Computed values

DFT (r2SCAN) predicts that CoPd4Al5 [P4/mmm, #123] has a density of states within about 0.2 eV of the Fermi energy of 0.286 states/eV per atom, a spin polarization around the Fermi energy of 4.77 %, a Hill-averaged shear modulus GH of 70.78 GPa, an E_Hill of 186.6 GPa, a c11 of 232.0 GPa and a c12 of 138.1 GPa.
r2SCAN+SOC predicts that Mg5In [Amm2, #38] has a density of states within about 0.2 eV of the Fermi energy of 0.369 states/eV per atom.
DFT (r2SCAN) gives the (100) face of Sr2Pd2Ga [Immm, #71] (6.5 Å film) a density of states within about 0.2 eV of the Fermi energy of 0.620 states/eV per atom.
r2SCAN+SOC gives AgCuZn2 [I-4m2, #119] a density of states within about 0.2 eV of the Fermi energy of 0.221 states/eV per atom and an average band velocity magnitude at EF of 12.48 10⁵ m/s.
DFT-LDA gives the (11-20) face of LiSrZnF6 [P312, #149] (5.1 Å film) a density of states within about 0.2 eV of the Fermi energy of 1.138 states/eV per atom.
DFT (PBEsol) predicts that RhPt2Al4 [R-3m] has a density of states within about 0.2 eV of the Fermi energy of 0.148 states/eV per atom, a Hill-averaged shear modulus GH of 90.91 GPa, an E_Hill of 232.5 GPa, a c11 of 301.9 GPa, a c12 of 118.2 GPa and a c13 of 110.4 GPa.
hybrid DFT (HSE06) gives a (100)-oriented slab of YCo2BGe (about 7 Å thick (on the ordered crystal's own axes)) a density of states within about 0.2 eV of the Fermi energy of 0.311 states/eV per atom.
hybrid DFT (HSE06) predicts that CuAl4 [R-3m, #166] has a density of states within about 0.2 eV of the Fermi energy of 0.297 states/eV per atom.